- carbon diselenide in C222₁: PBEsol (remark: doubtful) mean high-frequency relative permittivity 12.85, mean long-wavelength refractive index 3.585
- LuNaSb₂O₆ in R3: r2SCAN+D3(BJ)-ATM enthalpy of formation -2.11 eV/atom
- Zn₂SeTe in R3m: HSE06 calculated minimum vertical band gap 1.472 eV [experiment: ZnSe0.5Te0.5 (alloy, F-43m): band gap 2.3 eV]
- InY₅ in P4/mmm: HISS V/N 32.1 Å3/atom
- SnTlAlHgBr₄ in Cm: HSEsol calculated minimum vertical band gap 1.509 eV
- Cu2CdSnS2Se2 in Fmm2: PET-OMat-S (machine-learned potential) (remark: without LO-TO splitting) ω_max(Γ) 291 cm-1
- Pb₂Si₃Ge₅ in R3m: r²SCAN enthalpy of formation 0.20 eV/atom
- CaCsN₃O₆ in R3: HSE06 V/N 16.0 Å3/atom
- SiO2 in C2: HISS lowest Γ-point phonon frequency excluding acoustic modes (imaginary reported as negative) 28.65 cm-1
- RuTa₂Zr in P4mm: HSE06 bulk modulus K 195 GPa
- Pb5SnS4Se2 in P-3m1, +2.4% biaxial strain in the (11-20) plane: r2SCAN+rVV10 strain energy 9.837 meV per atom, average in-plane normal stress (+ tensile, − compressive) 2.370 GPa
- HfSeTe in P3m1, biaxial ε_∥ = +1%, (0001) plane: LDA (VWN) calculated bandgap energy 0.00 eV
- ReMo₂SSe₅ in Cm, biaxial ε_∥ = -1.6%, (001) plane: r2SCAN+D3(BJ) density of electronic states g(E) within roughly 0.2 eV on either side of the Fermi level 0.437 states/eV per atom, strain energy 5.047 meV per atom, average in-plane normal stress (+ tensile, − compressive) -2.627 GPa
- ZnSr₂Ba in P4mm: PET-OMAD-S (machine-learned potential) (remark: without LO-TO splitting) ω_max(Γ) 106 cm-1
- CdGaAsS in R3m, +2% biaxial strain in the (0001) plane, other dimensions held: PET-OMAD-S+D3(BJ) (machine-learned potential) strain energy 8.311 meV per atom, average in-plane normal stress (+ tensile, − compressive) 2.782 GPa
- W2CrSi2C5 in P3m1, on the lattice of W2HfSi2C5: HSE12 calculated bandgap energy 0.00 eV